Calculated properties

crystal; case; functional; remark; result
bare Ru(0001); "band of the B-Cl stretch of Cl bonded to B and Ru (mixed with the Ru-B stretch of B bonded to two Cl and three Ru; one mode per cell) at the reacting site after the step BCl3 → BCl2* + Cl*, 1.0 nm² cell"; PBEsol; the product may have lower forms; mean length of the bonds involved in the stretch 1.876 Å
hydroxylated (-111) surface of monoclinic HfO2 with 2.3 terminal OH/nm² and 2.3 bridging OH/nm²; band of the symmetric C-H stretch of CH3 bonded to Si (3 modes per cell) at the reacting site after the step O-H* + SiMe3(NMe2) → O-SiMe3* + HNMe2, 1.3 nm² supercell; r2SCAN+rVV10; the product may have lower forms; "mean length of the bonds involved in the stretch 1.096 Å; longitudinal interatomic force constant (Cartesian IFC) of the bond 29.7 eV/Å²"
(101) surface of α-cristobalite SiO2 with 4.9 NH2 groups per nm²; band of the N-H stretch of weakly hydrogen-bonded NH2 bonded to Hf and Si (one mode per cell) at the reacting site after the step N-H* + Hf(NEtMe)4 → N-Hf(NEtMe)3* + HNEtMe, 1.6 nm² supercell; rev-vdW-DF2; "one of several forms of this termination; the product may have lower forms"; mean length of the bonds involved in the stretch 1.040 Å
β-Si3N4(0001) with 6.0 NH2 and 6.0 NH per nm²; "band of the C-C stretch of CH3 bonded to C (mixed with the rock of CH3 bonded to C; one mode per cell) at the reacting site after the step N-H* + Hf(NEtMe)4 → N-Hf(NEtMe)3* + HNEtMe, 1.5 nm² cell"; rev-vdW-DF2; the product may have lower forms; mean length of the bonds involved in the stretch 1.535 Å
Si(100)-(2×1), with one NH2 and one H on each dimer, and every NH2 on the same side of the row; band of the Si-H stretch of SiH bonded to three Si (3 modes per cell) at the reacting site after the step N-H* + HfCl4 → N-HfCl3* + HCl, 1.2 nm² cell; rev-vdW-DF2; the product may have lower forms; mean length of the bonds involved in the stretch 1.503 Å
fluorinated anatase TiO2(001), with 4.7 terminal F per nm²; band of the Ti-F stretch of F bonded to Ti (6 modes per cell), 1.3 nm² supercell; r2SCAN+rVV10; the real surface's full reconstruction is left out; "mean length of the bonds involved in the stretch 1.741 Å; longitudinal interatomic force constant (Cartesian IFC) of the bond 27.8 eV/Å²"
Ge(100)-(2×1), with one OH and one H on each dimer, and every OH on the same side of the row; band of the O-H stretch of OH bonded to Ge (4 modes per cell) at the reacting site before the step O-H* + SiMe3(NMe2) → O-SiMe3* + HNMe2, 1.3 nm² cell; r2SCAN+rVV10; -; "mean length of the bonds involved in the stretch 0.965 Å; longitudinal interatomic force constant (Cartesian IFC) of the bond 48.8 eV/Å²"
hydroxylated monoclinic ZrO2(-111), with 4.5 bridging OH per nm²; band of the O-H stretch of OH bonded to two Zr (one mode per cell) at the reacting site before the step O-H* + SiMe3(NMe2) → O-SiMe3* + HNMe2, 1.3 nm² cell; PBEsol; -; mean length of the bonds involved in the stretch 0.975 Å
a-InGaZnO4 (6.9 OH/nm²); band of the O-H stretch of OH bonded to Ga and In (2 modes per cell), 1.2 nm² supercell; r2SCAN+rVV10; one small patch, and a learned potential made the glass; "mean length of the bonds involved in the stretch 0.963 Å; longitudinal interatomic force constant (Cartesian IFC) of the bond 49.3 eV/Å²"
hydroxylated α-Al2O3(0001) with a bridging OH density of 15.3 nm⁻²; band of the O-H stretch of hydrogen-bonded OH bonded to two Al (one mode per cell) at the reacting site after the step O-H* + O-HfCl3* → (O)2HfCl2* + HCl (earlier: HfCl4 binds at O-H and loses Cl as HCl), 1.4 nm² supercell; rev-vdW-DF2; the product may have lower forms; mean length of the bonds involved in the stretch 0.981 Å
Si0.5Ge0.5(100)-(2×1) with the single dangling bond of every dimer atom passivated by H; band of the symmetric Hf-Cl stretch of Cl bonded to Hf (one mode per cell) at the reacting site after the step Si-H* + HfCl4 → Si-HfCl3* + HCl, 1.2 nm² supercell; r2SCAN+rVV10; "one random arrangement of the alloy; the product may have lower forms"; "mean length of the bonds involved in the stretch 2.306 Å; longitudinal interatomic force constant (Cartesian IFC) of the bond 15.9 eV/Å²"